| Compound | Symmetry | Case | expt. | Theory | Remark | CBM effective mass [m_0] |
|---|---|---|---|---|---|---|
| rhombohedral HfTeHI | R3m | free-standing 2D crystal, 2-layer | - | HSE06+D3(BJ) | - | 1.10 |
| Sr2SnI6 | C2/m | - | - | HISS+SOC | - | 0.66 |
| monoclinic SnTiHf2S8 | C2/m | free-standing 2D crystal, layer count 1 | - | r²SCAN+D3(BJ) | - | 0.43 |
| orthorhombic Nb2O5 (niobium pentoxide) | Pmmn | - | Nb2O5 (α): electron mass 4 m_e (oxygen-deficient, n-type, Seebeck effect) | rVV10 | - | 0.67 |
| RbKPtTe2 | Imm2 | - | - | HSE06 | doubtful | 0.40 |
| tetragonal SrAl2S4 (strontium thioaluminate) | I422 | - | - | r2SCAN | - | 0.59 |
| triclinic NbRbI2Cl4 | P-1 | - | - | HSE06 | doubtful | 1.76 |
| triclinic Cd2Au3AgO8 | P-1 | - | - | r2SCAN | - | 1.31 |
| tetragonal Sn4PdNiRu2Ta4 | I-4 | - | - | r2SCAN | - | 0.65 |
| tetragonal ordered AuBr0.5I0.5 | P4_2cm | - | - | r2SCAN | - | 0.50 |
| orthorhombic ordered GaP0.5As0.5 | Pmc2_1 | - | - | HSE06 | - | 0.17 |
| orthorhombic ordered W0.5Mo0.5Te2 | Cmm2 | free-standing 2D crystal, 2-layer | - | HSE06 | - | 0.38 |
| cubic Ca6Si2NF | Fm-3m | - | - | r²SCAN+SOC | - | 0.09 |
| triclinic Ga3AlLa4O12 | P-1 | - | - | PBEsol | - | 0.57 |
| BeZnS2 | Cm | - | - | LDA | doubtful | 0.40 |
| monoclinic PbGe2Br6 | C2/m | free-standing 2D crystal, 3-layer | - | HSE06 | - | 0.30 |